First-principles data

| Compound | Space group | Theory | DOS effective mass m_d* of the conduction band [mₑ] | Effective density of states in the conduction band at 300 K [cm⁻³] | Energy separation to the next conduction band [eV] | m_h [mₑ] | m_h* (DOS) [mₑ] | Effective density of states in the valence band at 300 K [cm⁻³] |
|---|---|---|---|---|---|---|---|---|
| RbKGa3 | I4/mmm | DFT (r2SCAN) | 0.66 | 1.3e+19 | 0.22 | 0.86 | 2.0 | 7e+19 |